Simulation summary

## As3Ca3Mg6PSb2 (P31m)
LDA results
remark: doubtful: it includes the strain energy of another functional's geometry
formation energy: -0.90 eV per atom

## Co3Pt4Cu (P4/mmm)
PBEsol results
formation energy: -0.09 eV per atom

## Ag4Cu4Pt (I4/mmm)
PBEsol results
formation energy: 0.04 eV per atom

## NbSe4Sn (C2/m)
optB88-vdW results
formation energy: -0.53 eV per atom

## Al2As6BGa3 (C2)
r²SCAN results
formation energy: -0.38 eV per atom

## lithium aluminum diselenide (LiAlSe2) (I-42d)
rSCAN results
formation energy: -1.27 eV per atom

## PdTe4Y5 (I4/m)
HSE06 results
remark: doubtful: it includes the strain energy of another functional's geometry
formation energy: -1.43 eV per atom

## GdPtSi (I41md)
HSE06 results
remark: doubtful: it includes the strain energy of another functional's geometry
formation energy: -1.24 eV per atom

## PdSnSe3 (P21/m), sheet, 1 layer
rVV10 results
formation energy: -0.23 eV per atom

## ordered Mg0.25Cd0.75S0.25Se0.75 (Pm)
PBEsol results
formation energy: -0.75 eV per atom

## BMg2 (C2/m)
r²SCAN results
formation energy: -0.07 eV per atom

## Ag2AlCu4 (R3m)
PBEsol results
formation energy: 0.06 eV per atom

## Y2PtSi (Amm2)
PBEsol results
formation energy: -1.06 eV per atom

## TlBr (Cmcm)
rev-vdW-DF2 results
formation energy: -1.02 eV per atom
observed: TlBr (Pm-3m): formation enthalpy -173 kJ/mol (298 K)

## F2O4Pb2Se (C2/c)
r²SCAN results
formation energy: -1.56 eV per atom

## BiO3Sb (P2_1)
PBEsol results
formation energy: -1.34 eV per atom

## AuCsSe2Te (C2/c)
PBEsol+D3 results
remark: doubtful: it includes the strain energy of another functional's geometry
formation energy: -0.38 eV per atom

## artroeite (AlF3H2O2Pb)
PBEsol results
formation energy: -2.29 eV per atom

## Ru4Ti5Zn (P4/mmm)
PBEsol results
formation energy: -0.65 eV per atom

## BiN2SnTi4 (P-6m2)
LDA results
remark: doubtful: it includes the strain energy of another functional's geometry
formation energy: -1.24 eV per atom

## Cu2GeSeTe3Zn (Cm)
PET-MAD-S 1.6 (machine-learned potential) results
formation energy: -0.28 eV per atom

## ordered Zr2FePtSb1.5As0.5 (C2)
MS0 results
remark: doubtful: it includes the strain energy of another functional's geometry
formation energy: -0.89 eV per atom

## Cd2MgO6Zn3 (P31m)
SevenNet-0 (machine-learned potential) results
formation energy: -1.50 eV per atom

## Ir2PtRu3Sn3Ti3 (Imm2)
MACE-MPA-0 (machine-learned potential) results
formation energy: -0.56 eV per atom